Al6P5As (space group P3m1, trigonal) by PET-OMat-S (machine-learned potential) -> shear modulus (Hill average) 45.14 GPa, Young's modulus (Hill average) 113.7 GPa, elastic constant C11 144.6 GPa, elastic constant C12 54.77 GPa, elastic constant C13 36.72 GPa, elastic constant C33 163.4 GPa
YIn3N4 (space group Pm-3m, cubic) by LDA -> shear modulus (Hill average) 110.0 GPa, Young's modulus (Hill average) 273.4 GPa, elastic constant C11 304.9 GPa, elastic constant C12 113.2 GPa, elastic constant C44 120.5 GPa, Poisson's ratio (Hill average) 0.243
beta-MoSi2 (space group P6222) by PBEsol -> shear modulus (Hill average) 159.4 GPa, Young's modulus (Hill average) 385.8 GPa, elastic constant C11 435.8 GPa, elastic constant C12 80.22 GPa, elastic constant C13 130.7 GPa, elastic constant C33 442.6 GPa [measured: MoSi2 (I4/mmm): Young's modulus = 420 GPa; MoSi2 (tetragonal, I4/mmm): shear modulus = 164.8 GPa (about 95% dense, 5.991 g/cc)]
TaSbO5 (space group I4mm, tetragonal) by CHGNet 0.3.0 (machine-learned potential) -> shear modulus (Hill average) 45.90 GPa, Young's modulus (Hill average) 121.6 GPa, elastic constant C11 237.6 GPa, elastic constant C12 136.5 GPa, elastic constant C13 74.49 GPa, elastic constant C33 111.4 GPa
CoPdPt2Ni4 (space group Pmmm) by EAM (force field) -> shear modulus (Hill average) 58.26 GPa, Young's modulus (Hill average) 159.4 GPa, Poisson's ratio (Hill average) 0.368, longitudinal speed of sound in a polycrystal 4.548 km/s, transverse speed of sound in a polycrystal 2.079 km/s, elastic Debye temperature 303.3 K
rutile-type ZrO2 by rigid-ion Morse (force field) -> shear modulus (Hill average) 115.4 GPa, Young's modulus (Hill average) 302.2 GPa, elastic constant C11 335.5 GPa, elastic constant C12 247.9 GPa, elastic constant C13 182.9 GPa, elastic constant C33 484.3 GPa [measured: ZrO2 (monoclinic, P21/c): shear modulus = 96.3 GPa (polycrystal, 298 K); ZrO2 (phase not stated): Young's modulus = 200 GPa (ceramic, in tension)]
ZrGe3Si2N8 (space group C2, monoclinic) by PET-MAD-S 1.6 (machine-learned potential) -> shear modulus (Hill average) 96.70 GPa, Young's modulus (Hill average) 247.8 GPa
Mo2S3Se (space group P3m1) by GFN1-xTB (tight binding) (remark: doubtful: it relaxed to a cell whose proportions differ from the given one's by over 8%) -> shear modulus (Hill average) 23.63 GPa, Young's modulus (Hill average) 61.31 GPa, elastic constant C11 142.0 GPa, elastic constant C12 38.88 GPa, elastic constant C13 10.58 GPa